Simulation summary

| compound | symmetry | case | theory | remark | result |
|---|---|---|---|---|---|
| Hg₃Cd₂Te₅ | #44 | (1 0 0) surface plane, 6.9 Å thick layer | BEEF-vdW | - | ionization potential 5.26 eV |
| TiZrSi₂Se₂ | #99 | neutral native selenium interstitial, 48 atoms per supercell | r2SCAN meta-GGA | - | largest host-atom relaxation distance 2.222 angstrom |
| Pd4Au3Sn2 | C2/m | (100) surface, 8.4 Å film | optPBE-vdW | doubtful: it includes the strain energy of another functional's geometry | surface energy 1.11 J m-2 |
| MnTlCs₂Cl₆ | #225 | (1 1 0) surface plane, 7.5 Å thick layer | DFT (PBEsol) | - | calculated E_g 0.17 eV |
| coloradoite (mercury telluride) | - | tin on the tellurium site, 1 out of 16 | SCAN+rVV10 | doubtful | ΔE_sub 0.83 eV |
| Cd3SSe2 | Cc | As substituting for S, 1 in 6 | HSE06 hybrid DFT | - | calculated energy gap between occupied and unoccupied states 0.494 eV; total magnetic moment per cell 1 Bohr magnetons; maximum local spin moment 0.386 Bohr magnetons |
| CaNi4O8 | R-3m | Si substituting for O (site 1 of 2), 1 in 16 | r2SCAN meta-GGA | doubtful: a label or description may not fit the structure that was computed | ΔE_sub -4.38 eV |
| Ba₄NaB₃N₆ | #229 | neutral native nitrogen interstitial, 28 atoms per supercell | PBEsol+D3(BJ) | - | total magnetic moment per cell 1 Bohr magnetons; maximum local spin moment 0.294 Bohr magnetons |
| OsCoF₆ | #148 | - | PBEsol+SOC | - | maximum local spin moment 2.643 Bohr magnetons; magnitude of the largest atomic orbital magnetic moment 0.272 Bohr magnetons |
| Ni₃Co₂Mo₂Si₈ | #160 | - | optB88-vdW | - | electronic DOS in a window of about ±0.4 eV centered on the Fermi energy 0.458 states/eV per atom |
| InPd₂Y₂ | #127 | - | HSE06 hybrid DFT | doubtful | electronic DOS in a window of about ±0.2 eV centered on the Fermi energy 0.348 states/eV per atom |
| ScYK₂Te₄ | #10 | - | r2SCAN meta-GGA | - | a-axis length 7.626 angstrom; b-axis length 4.401 angstrom; c-axis lattice parameter 8.537 angstrom |